Q: What does GGA-PBEsol give for the band of the bend of OH bonded to three La (mixed with the bend of OH bonded to Hf and two La; the 2nd highest in wavenumber of 4 such; 2 modes per cell) at the reacting site before the step O-H* + O-HfCl3* → (O)2HfCl2* + HCl (earlier: HfCl4 binds at O-H and loses Cl as HCl) on (0001)-oriented hexagonal La$_2$O$_3$ with a hydroxylated surface (OH coverage: 10.0 nm⁻²) (cell covering 1.2 square nanometres) (remark: not checked against measurements; one of several forms of this termination)?
A: The infrared intensity (per cell, field normal to the surface) is 6.1 km/mol.

Q: What does GGA-PBEsol give for the band of the antisymmetric C-H stretch of CH2 bonded to C and Zn (one mode per cell) at the reacting site after the step O-SiMe3* + ZnEt2 → O-ZnEt* + SiMe3Et (earlier: SiMe3(NMe2) binds at O-H and loses NMe2 as HNMe2) on hydroxylated α-cristobalite SiO$_2$(101) (single silanols, 4.9 OH/nm²) (cell covering 1.6 square nanometres) (remark: not checked against measurements; the product may have lower forms; rough, from few k-points)?
A: The infrared intensity (per cell, summed over both in-plane directions) is 7.9 km/mol.

Q: What does r²SCAN+rVV10 give for the band of the umbrella of SnH3 bonded to Si (one mode per cell) at the reacting site after the step SnH4(g) → SnH3* + H* (at two bonded surface atoms (bare Si and bare Si)) on (110)-oriented silicon with hydrogen surface termination outside the reaction site (cell covering 1.3 square nanometres) (remark: not checked against measurements; the product may have lower forms)?
A: The infrared intensity (per cell, field normal to the surface) is 110 km/mol.

Q: What does rev-vdW-DF2 give for the band of the O-H stretch of weakly hydrogen-bonded OH bonded to Ga (one mode per cell) at the reacting site after the step H2O(g) → OH* + H* (at two bonded surface atoms (bare Ga and bare N)) on bare (10$\bar{1}$0) face of GaN (cell covering 1.3 square nanometres) (remark: not checked against measurements; the product may have lower forms)?
A: The infrared intensity (per cell, field normal to the surface) is 0.9 km/mol.

Q: What does GGA-PBEsol give for the band of the bend of OH bonded to Ga (mixed with the bend of OH bonded to two Zn; one mode per cell) at the reacting site before the step O-AlCl2* + H2O → O-AlCl(OH)* + HCl (earlier: AlCl3 monomer binds at O-H and loses Cl as HCl) on amorphous InGaZnO4 with 6.9 OH per nm² (1.2 nm² cell) (remark: not checked against measurements; one small patch, and a learned potential made the glass)?
A: The infrared intensity (per cell, field normal to the surface) is 2.6 km/mol.

Task: estimate the GGA-PBEsol result for the band of the bend of CH bonded to two C and two Mo (the 3rd highest in wavenumber of 3 such; one mode per cell) at the reacting site after the step aniline → NHPh* + H* (aniline dissociates at a bond to H) on pristine Mo(110) (cell covering 1.1 square nanometres) (remark: not checked against measurements; the product may have lower forms).
Answer: infrared intensity (per cell, field normal to the surface) 5.6 km/mol

Q: What does GGA-PBEsol give for the band of the antisymmetric P-H stretch of PH2 bonded to Si (one mode per cell) at the reacting site after the step PH3(g) → PH2* + H* (at the two atoms of one dimer (bare Si and bare Si)) on clean Si$_{0.75}$Ge$_{0.25}$(001)-2×1 (cell covering 2.4 square nanometres) (remark: not checked against measurements; the product may have lower forms; rough, from few k-points)?
A: The infrared intensity (per cell, summed over both in-plane directions) is 3.1 km/mol.

Q: What does GGA-PBEsol give for the band of the antisymmetric Si-O stretch of O bonded to two Si (one mode per cell) at the reacting site after the step O-H* + SiMe3(NMe2) → O-SiMe3* + HNMe2 on β-Si3N4(0001) with 6.0 OH and 6.0 NH per nm² (1.5 nm² cell) (remark: not checked against measurements; the product may have lower forms)?
A: The infrared intensity (per cell, field normal to the surface) is 160 km/mol.

Q: What does GGA-PBEsol give for the band of the antisymmetric N-C stretch of CH3 bonded to N (3 modes per cell) at the reacting site after the step Si-H* + Hf(NMe2)4 → Si-Hf(NMe2)3* + HNMe2 on Si0.5Ge0.5(100)-(2×1), with one H on each dimer atom (1.2 nm² cell) (remark: not checked against measurements; one random arrangement of the alloy; the product may have lower forms)?
A: The infrared intensity (per cell, field normal to the surface) is 10 km/mol.

Task: estimate the GGA-PBEsol result for the band of the torsion of OH bonded to Hf (mixed with the motion of the slab's own bonds; one mode per cell) at the reacting site before the step O-H* + Si(nPr)Cl3 → O-Si(nPr)Cl2* + HCl on hydroxylated ($\bar{1}$11)-oriented monoclinic HfO$_2$ surface with 2.3 × 10¹⁴ terminal and 2.3 × 10¹⁴ bridging OH per cm² (cell covering 1.3 square nanometres) (remark: not checked against measurements; less sure, as it couples to atoms that were held).
Answer: infrared intensity (per cell, field normal to the surface) 29 km/mol

Task: estimate the GGA-PBEsol result for the band of the up-and-down vibration of H bonded to three Ru (one mode per cell) at the reacting site before the step C5H5* + H* → CpH (earlier: CpH dissociates at a bond to H) on pristine Ru(0001) (cell covering 1.0 square nanometres) (remark: not checked against measurements).
Answer: infrared intensity (per cell, field normal to the surface) 0.0 km/mol

Task: estimate the GGA-PBEsol result for the band of the antisymmetric N-H stretch of weakly hydrogen-bonded NH2 bonded to Al (2 modes per cell) at the reacting site before the step N-H* + N-Hf(NH2)3* → (N)2Hf(NH2)2* + NH3 (earlier: HfCl4 binds at N-H and loses Cl as HCl, then NH3 replaces the grafted group's Cl with NH2, releasing HCl (three times)) on AlN(10$\bar{1}$0) with 1 ML NH$_2$ atop surface Al and 1 ML H atop surface N (one per site) (cell covering 0.9 square nanometres) (remark: not checked against measurements; another conformer than in r2SCAN+rVV10; rough, from few k-points).
Answer: infrared intensity (per cell, summed over both in-plane directions) 170 km/mol

Q: What does GGA-PBEsol give for the band of the antisymmetric deformation of CH3 bonded to N (12 modes per cell) at the reacting site after the step S-H* + Hf(NMe2)4 → S-Hf(NMe2)3* + HNMe2 on Ge(100)-(2×1) with 0.5 ML SH and 0.5 ML H (one of each on every dimer, SH all on one side of the row) (cell covering 1.3 square nanometres) (remark: not checked against measurements; the product may have lower forms)?
A: The infrared intensity (per cell, field normal to the surface) is 26 km/mol.

Q: What does GGA-PBEsol give for the band of the antisymmetric Mo-O stretch of O bonded to Al and Mo (mixed with the Al-O stretch of O bonded to Al and Mo; one mode per cell) at the reacting site after the step MoO2Cl2 → MoO2Cl* + Cl* on bare Al(111) (1.1 nm² cell) (remark: not checked against measurements; the product may have lower forms)?
A: The infrared intensity (per cell, field normal to the surface) is 0.0 km/mol.

Q: What does GGA-PBEsol give for the band of the O-H stretch of hydrogen-bonded OH bonded to two Al (the lower in wavenumber of 2 such; one mode per cell) at the reacting site before the step O-H* + HfCl4 → O-HfCl3* + HCl on amorphous Al2O3 with 7.2 OH per nm² (1.1 nm² cell) (remark: not checked against measurements; one small patch, and a learned potential made the glass; other bonds also changed, which the equation doesn't show)?
A: The infrared intensity (per cell, field normal to the surface) is 69 km/mol.

Q: What does GGA-PBEsol give for the band of the O-H stretch of weakly hydrogen-bonded OH bonded to Si (6 modes per cell) at the reacting site after the step O-H* + MoO2Cl2 → O-MoO2Cl* + HCl on 4H-SiC(0001), with one OH on each top Si atom (1.0 nm² cell) (remark: not checked against measurements; an idealized termination; the product may have lower forms; rough, from few k-points)?
A: The infrared intensity (per cell, summed over both in-plane directions) is 2500 km/mol.

Q: What does GGA-PBEsol give for the band of the symmetric B-F stretch of F bonded to B (one mode per cell) at the reacting site before the step F* + BF2* → BF3 (earlier: BF3 dissociates at its bond to F) on pristine Rh(111) (cell covering 1.0 square nanometres) (remark: not checked against measurements)?
A: The infrared intensity (per cell, field normal to the surface) is 110 km/mol.